Calculated properties

- NiCoBaSb2 (space group I-4m2, tetragonal): HSE06 (remark: doubtful: it relaxed to a cell whose proportions differ from the given one's by over 8%) net moment 0.40 μB per atom
- CuCo3 (space group I4/mmm, tetragonal): r²SCAN net moment 1.44 μB per atom
- Co2AlTi (space group P4/mmm, tetragonal): r²SCAN net moment 0.25 μB per atom [lab value: Co2AlTi (L2_1, Fm-3m): saturation moment per atom = 0.177 μB]
- MnK2Cl4Br2 (space group I4/mmm, tetragonal), (001) biaxial strain, ε = +1.2%: r2SCAN+rVV10 net moment 0.33 μB per atom
- GdCuMnGe2 (space group I-4m2), -3.6% biaxial strain in the (100) plane: PBEsol net moment 2.01 μB per atom
- triiron silicide (space group Fm-3m, cubic), -3.6% uniaxial deformation along [110], cell otherwise fixed: r2SCAN+rVV10 net moment 1.55 μB per atom [lab value: unstrained Fe3Si (D0_3, Fm-3m): saturation moment per atom = 1.27 μB (6.5 K, bulk, prepared at 800 C)]
- GaCrS3 (space group Cmc2_1, orthorhombic): rVV10 net moment 0.60 μB per atom
- Ba2Mn4PbGe3 (space group Amm2): SOGGA net moment 0.80 μB per atom
- Co5Ta (space group Cmmm, orthorhombic), lattice fixed to that of TaRh5: LDA net moment 0.96 μB per atom
- IrNi (space group Pm-3m), on the lattice of IrAl: r²SCAN net moment 0.00 μB per atom
- RhSc2Mg (space group P4mm, tetragonal), under 6 GPa: PBEsol net moment 0.24 μB per atom
- AlCo2FeC (space group P4/mmm, tetragonal), (100) biaxial strain, ε = +2%: PBEsol net moment 0.20 μB per atom
- Co2CaO6 (space group P-31m, trigonal), lattice fixed to that of CaIr2O6: TASK net moment 0.44 μB per atom
- Mo2Ta2Se5Te3 (space group P3m1, trigonal): rVV10 net moment 0.05 μB per atom
- Ca122 (space group P-3m1, trigonal): HSE06 (remark: not the ground state) net moment 1.54 μB per atom
- L12 CrNi3 (space group Pm-3m), -1% uniaxial strain along [001]: r²SCAN net moment 0.55 μB per atom
- manganese ditelluride (space group P-3m1, trigonal), lattice fixed to that of VTe2: rVV10 net moment 0.94 μB per atom
- Mn4NiCo3 (space group Im-3m, cubic): HSE06 net moment 2.53 μB per atom
- Mo2OF8 (space group C2/m, monoclinic): HSE06 net moment 0.18 μB per atom
- Sn2PbFe3 (space group P6/mmm, hexagonal): LDA (VWN) (remark: not the ground state) net moment 0.85 μB per atom
- TiPd3Zn2 (space group P4/mmm): r2SCAN+D3(BJ) net moment 0.13 μB per atom
- CuCdCa4O6 (space group C2/m, monoclinic): AM05+U net moment 0.08 μB per atom
- Bi2CuRuO6 (space group R3, rhombohedral): PBEsol+SOC (remark: not the ground state; doubtful: the cell's symmetry or starting geometry may have kept it from a lower structure) net moment 0.12 μB per atom
- SnVS2Se2 (space group P-3m1, trigonal): HSEsol net moment 0.17 μB per atom